Simulation summary

r²SCAN+rVV10 gives cubic ordered Si0.375Ge0.625 (#215) (remark: doubtful: it includes the strain energy of another functional's geometry) a ΔE_mix vs. Fd-3m Si and Fd-3m Ge of 13.31 meV per atom.

WC gives tetragonal ordered Si0.25Ge0.75 (#115) (remark: doubtful: it includes the strain energy of another functional's geometry) a ΔE_mix vs. Fd-3m Si and Fd-3m Ge of 10.86 meV per atom.